Calculated properties

optB88-vdW on rev-vdW-DF2 geometries predicts that an ordered monolayer of the thiol C2H6S (R-SH → RS* + ½ H2, R = ethyl) on bare Pt(111) (remark: not checked against measurements; a small difference, which magnifies errors) has a reaction energy per added molecule (on going from 3.75 to 4.28 per nm², negative if favourable) of -1.5 eV and a reaction energy per added molecule (on going from 4.28 to 5.00 per nm², negative if favourable) of -1.3 eV. rev-vdW-DF2 predicts that an ordered monolayer of the carboxylic acid C8H8O2 (R-COOH → RCOO* + H*, R = benzyl, H* on a surface anion) on unmodified WO₃(001) in the monoclinic phase (remark: not checked against measurements; a small difference, which magnifies errors; at one density or more, protons moved, so the layer isn't quite the equation's product) has a reaction energy per added molecule (on going from 1.84 to 3.69 per nm², negative if favourable) of -1.7 eV. rev-vdW-DF2 predicts that an ordered monolayer of the carboxylic acid C13H26O2 (R-COOH → RCOO* + H*, R = dodecyl, H* on a surface anion) on adsorbate-free rutile-type SnO₂(110) (remark: not checked against measurements; sensitive to the slab's thickness; a small difference, which magnifies errors; at one density or more, not every molecule is bonded to the surface; at one density or more, protons moved, so the layer isn't quite the equation's product) has a reaction energy per added molecule (on going from 3.11 to 4.66 per nm², negative if favourable) of -1.8 eV. r2SCAN+rVV10 on rev-vdW-DF2 geometries predicts that an ordered monolayer of the phosphonic acid C6H2F5O3P (R-PO(OH)2 → RPO3H* + ½ H2, R = pentafluorophenyl) on bare Rh(111) (remark: not checked against measurements; a small difference, which magnifies errors) has a reaction energy per added molecule (on going from 2.68 to 3.22 per nm², negative if favourable) of -2.8 eV and a reaction energy per added molecule (on going from 3.22 to 4.02 per nm², negative if favourable) of -2.8 eV. BEEF-vdW on rev-vdW-DF2 geometries predicts that an ordered monolayer of the alcohol C8H18O (R-OH → RO* + H*, R = octyl, H* on a surface anion) on adsorbate-free rutile-type GeO₂(110) (remark: not checked against measurements; sensitive to the slab's thickness; a small difference, which magnifies errors; at one density or more, protons moved, so the layer isn't quite the equation's product) has a reaction energy per added molecule (on going from 2.80 to 3.74 per nm², negative if favourable) of -1.5 eV and a reaction energy per added molecule (on going from 3.74 to 4.20 per nm², negative if favourable) of 0.8 eV. optB88-vdW on rev-vdW-DF2 geometries gives an ordered monolayer of the thiol C10H5F17S (R-SH → RS* + ½ H2, R = 1H,1H,2H,2H-perfluorodecyl) on bare Ti(0001) (remark: not checked against measurements; r2SCAN+rVV10's magnetism here may be an artefact; a small difference, which magnifies errors; at one density or more, without spin, though the layer may be magnetic) a reaction energy per added molecule (on going from 2.25 to 2.69 per nm², negative if favourable) of -4.1 eV and a reaction energy per added molecule (on going from 2.69 to 3.37 per nm², negative if favourable) of -2.9 eV. BEEF-vdW on rev-vdW-DF2 geometries gives an ordered monolayer of the carboxylic acid C9H18O2 (R-COOH → RCOO* + ½ H2, R = octyl) on clean Ta(110) single-crystal surface (remark: not checked against measurements; a small difference, which magnifies errors; at one density or more, a carboxylate has bent over, and binds through its carbon too) a reaction energy per added molecule (on going from 4.35 to 5.21 per nm², negative if favourable) of -1.6 eV. r2SCAN+rVV10 on rev-vdW-DF2 geometries predicts that an ordered monolayer of the carboxylic acid C7H6O2 (R-COOH → RCOO* + H*, R = phenyl, H* on a surface anion) on bare AlN(10-10) (remark: not checked against measurements; a small difference, which magnifies errors) has a reaction energy per added molecule (on going from 2.59 to 3.24 per nm², negative if favourable) of -5.3 eV and a reaction energy per added molecule (on going from 3.24 to 4.32 per nm², negative if favourable) of -2.9 eV. BEEF-vdW on rev-vdW-DF2 geometries predicts that an ordered monolayer of the phosphonic acid C6H6F9O3P (R-PO(OH)2 → RPO3H* + ½ H2, R = 1H,1H,2H,2H-perfluorohexyl) on bare Cu(100) (remark: not checked against measurements; a small difference, which magnifies errors) has a reaction energy per added molecule (on going from 2.25 to 2.63 per nm², negative if favourable) of -1.9 eV and a reaction energy per added molecule (on going from 2.63 to 3.16 per nm², negative if favourable) of -1.7 eV. BEEF-vdW on rev-vdW-DF2 geometries gives an ordered monolayer of the alkene C12H7F17 (Si-H* + R-CH=CH2 → Si-CH2CH2R*, R = 1H,1H,2H,2H-perfluorodecyl) on Si(110), with one H on each top Si atom (remark: not checked against measurements; a small difference, which magnifies errors) a reaction energy per added molecule (on going from 2.39 to 3.19 per nm², negative if favourable) of -2.1 eV. r2SCAN+rVV10 on rev-vdW-DF2 geometries predicts that an ordered monolayer of the phosphonic acid C11H23O3P (R-PO(OH)2 → RPO3H* + ½ H2, R = undec-10-enyl) on uncoated RuAl(110) substrate (remark: not checked against measurements; r2SCAN+rVV10's magnetism here may be an artefact; a small difference, which magnifies errors) has a reaction energy per added molecule (on going from 3.19 to 3.99 per nm², negative if favourable) of -2.7 eV. BEEF-vdW on rev-vdW-DF2 geometries gives an ordered monolayer of the amine C18H39N (R-NH2 → RNH2*, R = octadecyl) on uncoated ZrN(100) substrate (remark: not checked against measurements; a small difference, which magnifies errors) a reaction energy per added molecule (on going from 3.18 to 3.82 per nm², negative if favourable) of -1.8 eV and a reaction energy per added molecule (on going from 3.82 to 4.77 per nm², negative if favourable) of -2.3 eV.